First-principles data

r²SCAN+U run on ErMoF6 [P312, trigonal] finished: shear modulus = 22 GPa, modulus of elasticity = 57 GPa
r²SCAN+rVV10 run on Tb5SiTe4 [I4/m, tetragonal] finished: shear modulus = 37 GPa, modulus of elasticity = 94 GPa
r2SCAN run on 6H-RbMgF3 finished: shear modulus = 40 GPa, modulus of elasticity = 99 GPa
r2SCAN run on β-MoSi2 [P6222] finished: shear modulus = 165 GPa, modulus of elasticity = 397 GPa [measured: MoSi2 (I4/mmm): Young's modulus = 407 GPa (ceramic, 5% porosity); MoSi2 (tetragonal, I4/mmm): shear modulus = 166.5 GPa (sample density 6.041 g/cm3, about 97% dense)]
r2SCAN run on Cu10Sb3 [P6_3/m, hexagonal] finished: shear modulus = 36 GPa, modulus of elasticity = 98 GPa
r2SCAN run on TmNi3Zn9 [C2/m] finished: shear modulus = 54 GPa, modulus of elasticity = 141 GPa
r2SCAN run on Ni2FeO4 [Fd-3m] finished: shear modulus = 59 GPa, modulus of elasticity = 163 GPa
r2SCAN run on LiCu2S2 [P-3m1, trigonal] finished: shear modulus = 21 GPa, modulus of elasticity = 57 GPa
r2SCAN run on Ti2GeSi [P21/m] finished: shear modulus = 91 GPa, modulus of elasticity = 227 GPa
r2SCAN run on Zr4C3 [C2/m] finished: shear modulus = 114 GPa, modulus of elasticity = 282 GPa
r²SCAN+rVV10 run on Ag2CdSiO4 [I-4, tetragonal] finished: shear modulus = 18 GPa, modulus of elasticity = 50 GPa
r2SCAN run on CuMnHfSe4 [Imma] finished: shear modulus = 25 GPa, modulus of elasticity = 66 GPa
r2SCAN run on PrNiZn [P-62m, hexagonal] finished: shear modulus = 29 GPa, modulus of elasticity = 77 GPa
r2SCAN run on TaRuP [Pnma] finished: shear modulus = 126 GPa, modulus of elasticity = 330 GPa
r2SCAN run on Ba2CuO2Br [R-3m, rhombohedral] finished: shear modulus = 15 GPa, modulus of elasticity = 41 GPa
r2SCAN run on GdThTe6 [Amm2, orthorhombic] finished: shear modulus = 18 GPa, modulus of elasticity = 46 GPa
r²SCAN+U run on AlVO4 [P-1, triclinic] finished: shear modulus = 60 GPa, modulus of elasticity = 155 GPa
r2SCAN run on Bi5Ga2O12 [C2/m, monoclinic] finished: shear modulus = 39 GPa, modulus of elasticity = 105 GPa
r²SCAN+U+rVV10 run on Mn3In2Cl8 [R-3m] finished: shear modulus = 8 GPa, modulus of elasticity = 21 GPa
r2SCAN run on NaLaFeH6 [F-43m, cubic] finished: shear modulus = 40 GPa, modulus of elasticity = 99 GPa
r2SCAN run on Gd3N2S [P-3m1, trigonal] finished: shear modulus = 87 GPa, modulus of elasticity = 214 GPa
r2SCAN run on NbNi [R-3m, rhombohedral] finished: shear modulus = 96 GPa, modulus of elasticity = 249 GPa [measured: NbNi (amorphous): Young's modulus = 129 GPa]
r2SCAN run on YSi3 [I4/mmm] finished: shear modulus = 54 GPa, modulus of elasticity = 136 GPa
r2SCAN run on TiPdGe [Pnma, orthorhombic] finished: shear modulus = 75 GPa, modulus of elasticity = 196 GPa
r2SCAN run on InRuO4 [I4_1md, tetragonal] finished: shear modulus = 58 GPa, modulus of elasticity = 159 GPa
r²SCAN+rVV10 run on Y5SiTe4 [C2/m] finished: shear modulus = 38 GPa, modulus of elasticity = 95 GPa
r2SCAN run on NaSrHfSbO6 [F-43m, cubic] finished: shear modulus = 108 GPa, modulus of elasticity = 270 GPa
r²SCAN+U run on LaCoB5O10 [P2_1/c, monoclinic] finished: shear modulus = 78 GPa, modulus of elasticity = 200 GPa
r2SCAN run on Cs3YTe3 [C2/m, monoclinic] finished: shear modulus = 4 GPa, modulus of elasticity = 11 GPa
r²SCAN+rVV10 run on K2SnS2 [P2_1/c, monoclinic] finished: shear modulus = 7 GPa, modulus of elasticity = 18 GPa
r2SCAN run on TiNiCu [P4/nmm, tetragonal] finished: shear modulus = 67 GPa, modulus of elasticity = 178 GPa
r2SCAN run on CaAg2Ga [Pnma, orthorhombic] finished: shear modulus = 23 GPa, modulus of elasticity = 61 GPa